DFT results

Within PET-MAD-S 1.6 (machine-learned potential), Sn4SSe2Te in P2/m, No. 10 (on the lattice of Pb4SSe2Te) (remark: without LO-TO splitting) is found to have an ω_max(Γ) of 131 cm⁻¹.
ZrRhNiCu in Pmmm (+4.5% uniaxial strain along [001]) was studied in HSE06 (remark: without LO-TO splitting), where its ω_max(Γ) equals 220 cm⁻¹.
Within BEEF-vdW, CoAl3 in P4/mmm (remark: without LO-TO splitting) is found to have an ω_max(Γ) of 315 cm⁻¹.
GaAl2As2Sb in Imm2 was studied in PET-OMAD-S (machine-learned potential) (remark: without LO-TO splitting), where its ω_max(Γ) equals 343 cm⁻¹.
LaRh2B2O in I4/mmm (+3% shear strain between [110] and [001]) was studied in PBEsol (remark: without LO-TO splitting), where its ω_max(Γ) equals 665 cm⁻¹.
Within PET-OMat-S (machine-learned potential), GeHf2SiSb2 in P-4m2, No. 115 (remark: without LO-TO splitting) is found to have an ω_max(Γ) of 252 cm⁻¹.
Within r²SCAN, MnFePt2 in I-4m2, No. 119 (remark: without LO-TO splitting) is found to have an ω_max(Γ) of 225 cm⁻¹.
Cs2Y2CaMgSe6 in Amm2, No. 38 was studied in r²SCAN (remark: without LO-TO splitting), where its ω_max(Γ) equals 335 cm⁻¹.
NiCu2 in P-3m1 (+2.25% uniaxial strain along [11-20]) was studied in r²SCAN (remark: without LO-TO splitting), where its ω_max(Γ) equals 262 cm⁻¹.
Within PET-OMAD-S+D3(BJ) (machine-learned potential), Ga4AlAs3Sb2 in R3m (+1.2% biaxial strain in the (10-10) plane) (remark: without LO-TO splitting) is found to have an ω_max(Γ) of 358 cm⁻¹.
Within GAM, Sr2BiF2 in I4/mmm, No. 139 (remark: without LO-TO splitting) is found to have an ω_max(Γ) of 281 cm⁻¹.
Cd2HgSe3 in Cc, No. 9 was studied in optPBE-vdW (remark: without LO-TO splitting), where its ω_max(Γ) equals 177 cm⁻¹.
Within r²SCAN, CaLu2O4 in Fd-3m, No. 227 (remark: without LO-TO splitting) is found to have an ω_max(Γ) of 590 cm⁻¹.
Within PBE0, Mg2ZnCdSn2O8 in Imm2, No. 44 (remark: without LO-TO splitting) is found to have an ω_max(Γ) of 701 cm⁻¹.
Within PET-OMat-S (machine-learned potential), Pd2Au3In3 in P-62m, No. 189 (remark: without LO-TO splitting) is found to have an ω_max(Γ) of 177 cm⁻¹.
Cs2Na2ZrS3Se in P1 was studied in PBEsol (remark: without LO-TO splitting), where its ω_max(Γ) equals 383 cm⁻¹.